Relaxed structures from a DFT study of C on Al's site in AlN (P63mc)

They can include metastable forms, forms that only their symmetry keeps from distorting, and reference structures, such as a clean host or a free molecule. Many lattices were held, and may come from another functional. Learned potentials proposed many of the starting structures, and made any amorphous part.

A supercell with the defect (35 Al, 1 C and 36 N atoms, charge +2, net moment 1 μB), relaxed in r2SCAN:
72
Lattice="-7.7678 -2.6908 -4.9789 7.7678 2.6908 -4.9789 4.6607 -8.0725 4.9789" pbc="T T T"
N -1.526 -0.917 -8.062
N 1.604 -0.918 -8.022
Al 0.036 -1.797 -7.445
N -3.089 -1.822 -5.659
N 4.664 1.178 -5.663
N -1.568 -4.467 -5.605
N 1.559 -4.455 -5.556
N 4.656 -4.517 -5.57
N 0.081 -1.793 -5.551
N 3.431 -1.721 -5.426
Al 1.55 -6.274 -4.979
Al 4.671 -6.305 -4.972
Al -3.107 -3.58 -4.998
Al -0.007 -3.586 -4.959
Al -1.525 -0.9 -5.018
Al 6.274 1.835 -4.964
Al 3.129 -3.675 -4.934
Al 1.605 -0.856 -4.933
C 4.66 -1.42 -4.788
N 4.659 -1.048 -3.423
N -4.657 -6.256 -3.052
N -1.572 -6.253 -3.056
N 1.548 -6.287 -3.082
N 4.665 -6.298 -3.075
N 7.77 -6.267 -3.125
N 3.089 -3.625 -3.063
N 6.203 -3.612 -3.075
N -3.108 -3.548 -3.105
N -1.54 -0.89 -3.122
N 1.559 -0.906 -3.068
N 7.764 -0.895 -3.063
N -0.046 -3.605 -3.032
Al -3.102 -1.756 -2.561
Al 4.668 0.917 -2.581
Al -3.112 -7.192 -2.495
Al -0.008 -7.164 -2.499
Al 3.103 -7.177 -2.489
Al 6.233 -7.176 -2.502
Al -4.588 -4.47 -2.487
Al -1.627 -4.467 -2.486
Al 1.518 -4.508 -2.467
Al 4.652 -4.516 -2.461
Al 7.774 -4.491 -2.492
Al -0.014 -1.793 -2.491
Al 3.06 -1.845 -2.509
Al 6.259 -1.836 -2.511
Al 9.328 -1.79 -2.482
N -1.547 -9.885 -0.586
N -0.02 -7.153 -0.601
N 3.097 -7.175 -0.597
N 6.23 -7.18 -0.598
N 1.481 -4.477 -0.566
N 4.64 -4.49 -0.57
N 10.876 -4.469 -0.599
N 7.746 -4.449 -0.59
N 0.004 -1.794 -0.586
N 3.129 -1.798 -0.627
N -1.877 -4.406 -0.448
Al 0.009 -8.975 -0.042
Al -1.584 -6.364 0.036
Al 1.545 -6.279 0.011
Al 4.653 -6.29 0
Al 7.713 -6.227 0.01
Al 3.083 -3.591 0.008
Al 6.185 -3.569 0.005
Al 1.58 -0.908 0.008
Al -0.046 -3.548 0.05
N 1.552 -6.27 1.908
N 4.668 -6.285 1.895
N 7.76 -6.288 1.892
Al 3.108 -7.175 2.474
Al 6.206 -7.182 2.501

A supercell with the defect (35 Al, 1 C and 36 N atoms, charge +2, net moment 1 μB), relaxed in HSE06:
72
Lattice="-7.7678 -2.6908 -4.9789 7.7678 2.6908 -4.9789 4.6607 -8.0725 4.9789" pbc="T T T"
N -1.525 -0.918 -8.061
N 1.605 -0.919 -8.021
Al 0.037 -1.797 -7.445
N -3.089 -1.822 -5.659
N 4.664 1.184 -5.665
N -1.569 -4.465 -5.606
N 1.559 -4.454 -5.556
N 4.656 -4.517 -5.57
N 0.083 -1.793 -5.551
N 3.437 -1.719 -5.422
Al 1.55 -6.274 -4.98
Al 4.671 -6.304 -4.972
Al -3.108 -3.58 -4.998
Al -0.008 -3.586 -4.959
Al -1.524 -0.9 -5.018
Al 6.278 1.839 -4.964
Al 3.13 -3.677 -4.933
Al 1.606 -0.857 -4.932
C 4.66 -1.426 -4.786
N 4.659 -1.052 -3.429
N -4.657 -6.256 -3.051
N -1.572 -6.252 -3.055
N 1.548 -6.288 -3.082
N 4.666 -6.299 -3.075
N 7.769 -6.267 -3.125
N 3.088 -3.627 -3.062
N 6.203 -3.613 -3.074
N -3.108 -3.547 -3.105
N -1.539 -0.89 -3.123
N 1.56 -0.907 -3.068
N 7.763 -0.896 -3.063
N -0.047 -3.606 -3.031
Al -3.102 -1.755 -2.567
Al 4.669 0.919 -2.58
Al -3.112 -7.193 -2.495
Al -0.009 -7.164 -2.499
Al 3.103 -7.176 -2.489
Al 6.233 -7.177 -2.503
Al -4.587 -4.47 -2.486
Al -1.628 -4.467 -2.485
Al 1.517 -4.508 -2.467
Al 4.652 -4.517 -2.46
Al 7.774 -4.49 -2.491
Al -0.014 -1.794 -2.491
Al 3.062 -1.846 -2.511
Al 6.258 -1.836 -2.513
Al 9.328 -1.79 -2.482
N -1.547 -9.885 -0.586
N -0.021 -7.152 -0.601
N 3.096 -7.175 -0.597
N 6.23 -7.18 -0.598
N 1.479 -4.477 -0.565
N 4.639 -4.49 -0.569
N 10.876 -4.468 -0.599
N 7.745 -4.448 -0.589
N 0.003 -1.795 -0.585
N 3.129 -1.798 -0.628
N -1.883 -4.404 -0.444
Al 0.009 -8.974 -0.043
Al -1.585 -6.366 0.037
Al 1.544 -6.279 0.011
Al 4.653 -6.29 -0.001
Al 7.71 -6.223 0.01
Al 3.082 -3.591 0.008
Al 6.185 -3.567 0.004
Al 1.581 -0.909 0.008
Al -0.047 -3.548 0.051
N 1.552 -6.27 1.908
N 4.669 -6.286 1.895
N 7.761 -6.289 1.892
Al 3.109 -7.174 2.474
Al 6.206 -7.183 2.502

A supercell with the defect (35 Al, 1 C and 36 N atoms, charge +2, net moment 1 μB), relaxed in PBEsol:
72
Lattice="-7.7678 -2.6908 -4.9789 7.7678 2.6908 -4.9789 4.6607 -8.0725 4.9789" pbc="T T T"
N -1.523 -0.918 -8.059
N 1.604 -0.919 -8.02
Al 0.037 -1.798 -7.445
N -3.087 -1.824 -5.664
N 4.666 1.166 -5.654
N -1.57 -4.467 -5.603
N 1.557 -4.454 -5.557
N 4.654 -4.514 -5.573
N 0.085 -1.795 -5.549
N 3.434 -1.712 -5.426
Al 1.55 -6.273 -4.981
Al 4.674 -6.304 -4.971
Al -3.108 -3.579 -4.992
Al -0.01 -3.587 -4.955
Al -1.524 -0.904 -5.021
Al 6.271 1.828 -4.965
Al 3.127 -3.669 -4.936
Al 1.612 -0.86 -4.936
C 4.66 -1.407 -4.791
N 4.659 -1.04 -3.427
N -4.659 -6.255 -3.051
N -1.572 -6.253 -3.053
N 1.549 -6.287 -3.083
N 4.664 -6.297 -3.075
N 7.77 -6.267 -3.127
N 3.089 -3.622 -3.063
N 6.2 -3.61 -3.075
N -3.107 -3.546 -3.101
N -1.538 -0.892 -3.124
N 1.56 -0.906 -3.068
N 7.762 -0.895 -3.064
N -0.046 -3.607 -3.029
Al 4.669 0.904 -2.59
Al -3.114 -7.193 -2.498
Al -0.007 -7.167 -2.501
Al 3.102 -7.18 -2.49
Al 6.234 -7.176 -2.504
Al -4.588 -4.47 -2.48
Al -1.626 -4.467 -2.477
Al 1.519 -4.507 -2.468
Al 4.651 -4.514 -2.461
Al 7.773 -4.49 -2.494
Al -3.102 -1.755 -2.549
Al -0.012 -1.793 -2.492
Al 3.065 -1.84 -2.508
Al 6.254 -1.831 -2.51
Al 9.325 -1.789 -2.484
N -1.546 -9.885 -0.585
N -0.019 -7.152 -0.602
N 3.097 -7.177 -0.596
N 6.23 -7.181 -0.601
N 1.48 -4.477 -0.565
N 4.637 -4.49 -0.568
N 10.874 -4.469 -0.601
N 7.744 -4.448 -0.59
N 0.006 -1.795 -0.587
N 3.131 -1.798 -0.624
N -1.879 -4.397 -0.448
Al 0.013 -8.976 -0.046
Al -1.583 -6.36 0.032
Al 1.546 -6.279 0.01
Al 4.654 -6.293 -0.002
Al 7.72 -6.232 0.008
Al -0.053 -3.551 0.046
Al 3.079 -3.59 0.009
Al 6.181 -3.569 0.008
Al 1.58 -0.91 0.01
N 1.551 -6.27 1.908
N 4.667 -6.286 1.895
N 7.76 -6.29 1.894
Al 3.107 -7.177 2.47
Al 6.206 -7.183 2.501

A supercell with the defect (35 Al, 1 C and 36 N atoms, charge +2, net moment 1 μB), relaxed in RPBE:
72
Lattice="-7.7678 -2.6908 -4.9789 7.7678 2.6908 -4.9789 4.6607 -8.0725 4.9789" pbc="T T T"
N -1.524 -0.919 -8.059
N 1.604 -0.919 -8.02
Al 0.036 -1.798 -7.445
N -3.088 -1.824 -5.663
N 4.666 1.162 -5.654
N -1.57 -4.467 -5.602
N 1.557 -4.453 -5.557
N 4.654 -4.514 -5.573
N 0.085 -1.795 -5.549
N 3.429 -1.711 -5.429
Al 1.55 -6.273 -4.981
Al 4.673 -6.304 -4.972
Al -3.108 -3.579 -4.992
Al -0.009 -3.587 -4.955
Al -1.524 -0.904 -5.022
Al 6.272 1.829 -4.965
Al 3.127 -3.669 -4.937
Al 1.611 -0.86 -4.936
C 4.66 -1.406 -4.791
N 4.659 -1.034 -3.421
N -4.659 -6.255 -3.05
N -1.571 -6.253 -3.053
N 1.549 -6.288 -3.084
N 4.665 -6.298 -3.075
N 7.77 -6.267 -3.126
N 3.089 -3.622 -3.062
N 6.2 -3.609 -3.074
N -3.108 -3.547 -3.101
N -1.539 -0.892 -3.123
N 1.56 -0.906 -3.068
N 7.762 -0.896 -3.064
N -0.046 -3.607 -3.029
Al -3.102 -1.756 -2.552
Al 4.669 0.904 -2.588
Al -3.114 -7.193 -2.498
Al -0.007 -7.167 -2.502
Al 3.103 -7.18 -2.49
Al 6.234 -7.176 -2.505
Al -4.589 -4.47 -2.481
Al -1.626 -4.467 -2.479
Al 1.519 -4.508 -2.468
Al 4.651 -4.515 -2.461
Al 7.774 -4.49 -2.494
Al -0.012 -1.793 -2.492
Al 3.065 -1.84 -2.507
Al 6.255 -1.831 -2.509
Al 9.325 -1.789 -2.484
N -1.547 -9.885 -0.584
N -0.019 -7.151 -0.603
N 3.096 -7.177 -0.597
N 6.23 -7.181 -0.601
N 1.48 -4.477 -0.565
N 4.637 -4.49 -0.568
N 10.874 -4.469 -0.601
N 7.744 -4.448 -0.589
N 0.006 -1.795 -0.587
N 3.131 -1.798 -0.624
N -1.874 -4.396 -0.45
Al 0.013 -8.975 -0.046
Al -1.583 -6.36 0.032
Al 1.546 -6.28 0.01
Al 4.654 -6.293 -0.003
Al 7.718 -6.231 0.009
Al -0.052 -3.551 0.046
Al 3.079 -3.591 0.008
Al 6.182 -3.568 0.007
Al 1.58 -0.91 0.01
N 1.552 -6.27 1.908
N 4.668 -6.286 1.895
N 7.761 -6.29 1.894
Al 3.107 -7.177 2.47
Al 6.206 -7.183 2.501
